We ran HSE06+D3 on SiS$_{2}$F$_{12}$ (R$\bar{3}$m) and found that its calculated electronic band gap is 7.17 eV.

When monoclinic iron orthoniobate (P2/c) is calculated with r²SCAN+U, the ρ$_{calc}$ is 5.38 g/cm³ and the decomposition energy (negative if stable) is -19 meV/atom.

We ran r²SCAN+rVV10 on NaBi$_{2}$ (Cmcm) (spin polarization neglected) and found that its volume is 29.3 Å3/atom.

We ran r²SCAN+rVV10 on NaBi3S5 (C2/c) (remark: without LO-TO splitting) and found that its ω$_{max}$(Γ) is 273 1/cm.

When LiY2AlB8 (Amm2) is calculated with r²SCAN, the total magnetic moment per atom is 0.00 μB per atom.

When LuCu (Pm-3m) is calculated with r²SCAN+rVV10, the volume is 18.7 Å3/atom.

When ReBe$_{3}$(2 1 1) surface (Pm$\bar{3}$m) is calculated with PBEsol, the surface energy γ is 2.63 J/m².

We ran r²SCAN on RhTe$_{3}$ (Im$\bar{3}$) and found that its total magnetic moment per atom is 0.00 μB per atom.

We ran r²SCAN+rVV10 on marcasite-type ruthenium ditelluride and found that its ρ$_{calc}$ is 8.63 g/cm³ and its cohesive energy (E$_{coh}$) is 4.31 eV atom⁻¹. In the lab, RuTe2 (pyrite, Pa-3) shows a density of 9.066 g/cm³.

We ran HSE06 on PmCu$_{2}$BS$_{4}$ (Ama2) (remark: 4f levels left out) and found that its calculated E$_{g}$^dir is 1.69 eV.

When CaCrP2O7 (Cc) is calculated with HSE06, on the structure from r²SCAN+U, the electronic contribution to the relative permittivity at the HSE06 level is 2.77.

When EuDy$_{2}$Ta$_{2}$WN$_{6}$ (Cmcm) is calculated with r²SCAN, the volume is 12.1 Å3/atom.